DFT results

When P incorporated on the Se sublattice in WSeTe in #59 (1/8 substitution) is calculated with SevenNet-0 (machine-learned potential) (remark: doubtful: it includes the strain energy of another functional's geometry), the substitutional energy is 0.41 eV.
We ran optB88-vdW on Zn₄La in #63 and found that its density of electronic states g(E) within roughly 0.4 eV on either side of the Fermi level is 0.627 states/eV per atom.
We ran r²SCAN on Al₄Sc₅La in #123 and found that its volume per atom is 21.5 Å^3/atom.
We ran PET-OMAD-S (machine-learned potential) on Pd₇Ti(100) in #139 (7.7 Å slab) and found that its surface energy per unit area is 1.88 J/m².